With r2SCAN, we obtain for tetragonal Bi2AsSeCl (space group I-4m2, No. 119) (at 2 GPa) a cell parameter a of 4.538 Å, a c-axis lattice parameter of 13.09 Å, a D_calc of 7.485 g/cm^3, a mean nearest-neighbor separation of 2.971 Å, a d_min(Se–first shell) of 3.586 Å and a distance from selenium to the furthest atom in its first coordination sphere of 3.981 Å.
Calculations on Cs2PbTe2 (space group Ibam) with HSE06 yield a cell parameter a of 8.457 Å, a unit-cell parameter b of 15.63 Å, a c-axis lattice parameter of 7.865 Å, a D_calc of 4.653 g/cm^3, a mean nearest-neighbor separation of 3.438 Å and a d_min(Te–first shell) of 3.153 Å.
With HSE06, we obtain for CaMgPH (space group R-3m) a cell parameter a of 4.196 Å, a c-axis lattice parameter of 29.18 Å, a D_calc of 2.158 g/cm^3, a mean nearest-neighbor separation of 2.264 Å, a d_min(P–first shell) of 2.515 Å and a distance from phosphorus to the furthest atom in its first coordination sphere of 2.515 Å.
Calculations on tetragonal TiMo5Ge2 (space group P-4m2, No. 115) with r2SCAN yield a cell parameter a of 4.964 Å, a c-axis lattice parameter of 4.894 Å, a D_calc of 9.267 g/cm^3, a mean nearest-neighbor separation of 2.530 Å, a d_min(Mo–first shell) of 2.447 Å and a distance from molybdenum to the furthest atom in its first coordination sphere of 3.041 Å.
With r2SCAN, we obtain for titanite-type CaGe2O5 (space group C2/c, No. 15) (at 12 GPa) a cell parameter a of 6.317 Å, a unit-cell parameter b of 8.656 Å, a c-axis lattice parameter of 6.693 Å, a D_calc of 5.184 g/cm^3, a mean nearest-neighbor separation of 1.815 Å and a d_min(Ca–first shell) of 2.262 Å. Experiment gives CaGe2O5 (phase not stated) at ambient pressure a density of 4.86 g/cm³.
Calculations on Y6Ga2CN (space group P4/mmm) with r2SCAN yield a cell parameter a of 4.795 Å, a c-axis lattice parameter of 9.593 Å, a D_calc of 5.261 g/cm^3 and a mean nearest-neighbor separation of 2.587 Å.
Calculations on cubic Cu6GeO8 (space group Fm-3m, No. 225) (at 6 GPa) with r2SCAN yield a cell parameter a of 8.918 Å, a D_calc of 5.449 g/cm^3 and a mean nearest-neighbor separation of 1.894 Å.
With r2SCAN, we obtain for Rb3SbBr6 (space group Fm-3m) (at 3 GPa) a cell parameter a of 11.42 Å, a D_calc of 3.822 g/cm^3, a mean nearest-neighbor separation of 3.009 Å, a d_min(Br–first shell) of 2.717 Å, a distance from bromine to the furthest atom in its first coordination sphere of 2.717 Å and a relative change in volume ΔV/V0 of -13.29 %.
With PBEsol, we obtain for orthorhombic LaPd (space group Pnma, No. 62) (remark: doubtful) a cell parameter a of 7.356 Å.
With rVV10, we obtain for C10H22MgN4O16P4 (space group P-1) (at 2 GPa) a cell parameter a of 7.091 Å, a unit-cell parameter b of 8.489 Å, a c-axis lattice parameter of 9.167 Å, a D_calc of 2.027 g/cm^3, a mean nearest-neighbor separation of 1.186 Å and a d_min(O–first shell) of 0.980 Å.
With HSE06, we obtain for cubic Ba2ZrPdO6 (space group Fm-3m, No. 225) a cell parameter a of 8.155 Å, a D_calc of 6.961 g/cm^3 and a mean nearest-neighbor separation of 2.185 Å.
Calculations on a sheet of ZrSnTeS3 with r2SCAN yield a cell parameter a of 3.700 Å, a unit-cell parameter b of 6.667 Å, a mean nearest-neighbor separation of 2.590 Å and a thickness between the outermost atoms of 3.378 Å.